First-principles data

trigonal SSeSn (No. 156) / PBE / mh* (harmonic average over directions): 0.845 mₑ